Simulation summary

compound  symmetry  system  observed  theory  remark  result
orthorhombic KLaTi2O6  Amm2, no. 38  -  -  DFT (PBE)  -  a-axis length 7.861 Å; lattice parameter b 5.586 Å; unit-cell parameter c 5.605 Å; volumetric mass density 4.989 g/cm³; mean NN distance 2.067 Å; min. O–1NN distance 1.895 Å
Ba2Sr2MoRuO8  Amm2  -1% biaxial strain in the (001) plane  -  DFT (PBE)  -  ΔE vs. the undeformed cell 2.770 meV atom⁻¹; half-trace of the in-plane stress tensor (compression negative) -3.064 GPa
rhombohedral RhPt  R-3m, no. 166  -  -  r2SCAN meta-GGA  -  formation energy from the elements 0.0 eV/atom
cubic BaSrZrTiO6  F-43m, no. 216  -  -  HSE06 hybrid DFT  -  theoretical band gap 3.9 eV
Bi3SbTe6  -  sheet, +3% biaxial strain in its plane  -  PBE+D3(BJ)  -  directionally averaged hole effective mass (harmonic mean) 0.571 m₀; ΔE vs. the undeformed cell 13.44 meV atom⁻¹; average in-plane stress (tensile positive) 2.081 N/m
ZnCdGaAl3O8  R3m  -1.5% biaxial strain in the (0001) plane  -  DFT (PBEsol)  -  a-axis length 5.754 Å; unit-cell parameter c 14.69 Å; volumetric mass density 5.398 g/cm³; mean NN distance 1.931 Å; min. Ga–1NN distance 1.980 Å; d_max from Ga to its first coordination shell 2.011 Å
hexagonal Li2Ga  P-62m, no. 189  -  -  r2SCAN meta-GGA  -  volumetric mass density 2.943 g/cm³; unit-cell parameter c 2.668 Å
hexagonal WMo2N3  P63/mmc, no. 194  -  -  PET-MAD-S 1.6 (machine-learned potential)  -  lowest q = 0 optical phonon frequency ν_opt (minus sign if imaginary) 69.33 cm-1
Ge2SbAsTe5  P3m1  -  -  DFT (PBE)  doubtful: the gap is so narrow that the bands may be crossed or inverted  theoretical band gap 0.1 eV
hexagonal HgSn3  P63/mmc, no. 194  -  -  RPBE  doubtful: the k-mesh, or the interpolation on it, may be too coarse  DOS within ~0.2 eV of E_F 0.453 states/eV per atom
hexagonal ReWMo2S8  P-6m2, no. 187  -  -  GFN1-xTB (tight binding)  doubtful: it relaxed to a cell whose proportions differ from the given one's by over 8%  DOS within ~0.4 eV of E_F 0.212 states/eV per atom; VRH shear modulus G 20.91 GPa; Young's modulus (Voigt–Reuss–Hill average) 55.84 GPa; C11 144.8 GPa; C12 62.78 GPa; C13 12.88 GPa
SnSi5C4Ge2  P3m1  -  -  GFN1-xTB (tight binding)  -  average volume per atom 15 A^3/atom
rhombohedral Ga2LuAlO6  R3, no. 146  -  -  DFT (PBE)  -  average volume per atom 11 A^3/atom
MgAl2S2Se2  R-3m  -2.4% biaxial strain in the (0001) plane  -  PBE+D3(BJ)  -  a-axis length 3.694 Å; unit-cell parameter c 37.80 Å; volumetric mass density 3.349 g/cm³; mean NN distance 2.288 Å; min. Mg–1NN distance 2.529 Å; d_max from Mg to its first coordination shell 2.529 Å
Cd6S5Te  P3m1  -0.75% biaxial strain in the (0001) plane  -  MACE-MPA-0 (machine-learned potential)  -  ΔE vs. the undeformed cell 0.756 meV atom⁻¹; half-trace of the in-plane stress tensor (compression negative) -0.583 GPa
wurtzite ZnO  -  -3% biaxial strain in the (0001) plane  -  DFT (PBEsol)  -  strain along the (0001) plane normal 2.976 %
cubic MgYAuSn  F-43m, no. 216  -  -  PET-OMat-S (machine-learned potential)  -  aggregate compressional wave velocity V_P 3.322 km/s; transverse sound velocity v_t of the polycrystalline aggregate 1.370 km/s; Debye temperature derived from elastic moduli 162.5 K
rhombohedral ZrC  R-3m, no. 166  -  ZrC (cubic, Fm-3m): formation enthalpy = -202 kJ/mol (298 K)  AM05  -  formation energy from the elements 0.2 eV/atom
monoclinic Pb3Zr2TiO9  Pm, no. 6  -  -  r2SCAN meta-GGA  -  theoretical lowest direct bandgap 3.166 eV
tetragonal MnFe3  P4/mmm, no. 123  -  -  AM05  -  total magnetic moment per atom 1.8 μB per atom
hexagonal Mo2ZrN3  P63/mmc, no. 194  -  -  PET-MAD-S 1.6 (machine-learned potential)  -  bulk elastic modulus 257 GPa
monoclinic In8TeSSe6  Cm, no. 8  +1.6% biaxial strain in the (100) plane  -  PBE+D3(BJ)  doubtful: the gap is so narrow that the bands may be crossed or inverted  theoretical lowest direct bandgap 0.094 eV
LaIn3B4O12  R32  -  -  SevenNet-l3i5 (machine-learned potential)  -  average volume per atom 12 A^3/atom
trigonal EuSnN2  P3m1, no. 156  -  -  HSEsol  -  total magnetic moment per atom 1.7 μB per atom
rhombohedral LiBiO3  R-3, no. 148  -  -  r2SCAN meta-GGA  -  directionally averaged hole effective mass (harmonic mean) 2.804 m₀
Co3CdN  Pm-3m  no spin  -  DFT (PBEsol)  doubtful  DOS within ~0.4 eV of E_F 1.343 states/eV per atom
hcp Ru  -  -  -  r2SCAN meta-GGA  doubtful  total DOS at the Fermi energy 0.772 states/eV per atom
orthorhombic TiMo  Cmmm, no. 65  -  -  optB88-vdW  -  lowest q = 0 optical phonon frequency ν_opt (minus sign if imaginary) 169.7 cm-1
monoclinic Ta2MoC3  C2/m, no. 12  -1.5% uniaxial strain along [001]  -  r2SCAN meta-GGA  -  d_max from Ta to its first coordination shell 2.259 Å; average lateral strain 0.393 %
trigonal SnSi3  P3m1, no. 156  -  -  PET-MAD-S 1.6 (machine-learned potential)  -  C44 33.55 GPa; ν_H 0.261; empirically estimated Vickers hardness 6.148 GPa; aggregate compressional wave velocity V_P 5.935 km/s; transverse sound velocity v_t of the polycrystalline aggregate 3.375 km/s; Debye temperature derived from elastic moduli 389.6 K
monoclinic Si2COS  Cc, no. 9  -0.8% uniaxial strain along [010]  -  SevenNet-l3i5+D3(BJ) (machine-learned potential)  -  ΔE vs. the undeformed cell 0.192 meV atom⁻¹; uniaxial stress (+ tensile, − compressive) -0.498 GPa
GdGa3O6  Cm  -  -  rSCAN  -  average electron effective mass 0.29 m₀